ordered Ge1.5Si1.5N4 (Pm); r2SCAN meta-GGA (remark: doubtful: it includes the strain energy of another functional's geometry); E_form -0.67 eV per atom
Nb2TaHf2C5 (C2/m); DFT (PBEsol); E_form -0.83 eV per atom
Nb2Y3La3O14 (C2); MACE-MPA-0 (machine-learned potential); E_form -3.44 eV per atom
CoFe2 (Fmmm); DFT (PBEsol); E_form 0.01 eV per atom
SnGe2O6 (C2); SevenNet-0 (machine-learned potential); E_form -1.58 eV per atom
ordered Al0.25In0.25Ga0.5Sb0.25As0.75 (Pm); r2SCAN meta-GGA; E_form -0.39 eV per atom
In2Si2O7 (C2/m); DFT (PBEsol) (remark: doubtful: it includes the strain energy of another functional's geometry); E_form -2.26 eV per atom
ordered MgSi0.5Ge0.5O3 (Cm); TPSS (remark: doubtful: it includes the strain energy of another functional's geometry); E_form -2.49 eV per atom
WNbS4 (Pm), free-standing 2D crystal, 1L; PBE+D3(BJ); E_form -0.94 eV per atom
CaSrGe (Pnma); PBE+D3(BJ) (remark: doubtful: it includes the strain energy of another functional's geometry); E_form -0.66 eV per atom
Bi2Te3 (R-3m); r²SCAN+D3(BJ) (remark: doubtful: it includes the strain energy of another functional's geometry); E_form -0.26 eV per atom; vs experiment: formation enthalpy -77.4 kJ/mol (298 K)
HfTaSi4 (Pmma); AM05 (remark: doubtful: it includes the strain energy of another functional's geometry); E_form -0.53 eV per atom
AuPtBa2As2 (P-6m2); DFT (PBEsol); E_form -0.94 eV per atom
ordered In0.5Ga0.5Se0.5Te0.5 (P3m1); PBE+D3(BJ); E_form -0.38 eV per atom
CsInSe3 (P21/c); r²SCAN+rVV10 (remark: doubtful: it includes the strain energy of another functional's geometry); E_form -0.88 eV per atom
ordered CdIn0.5Ga1.5S4 (C2); DFT (PBEsol); E_form -0.65 eV per atom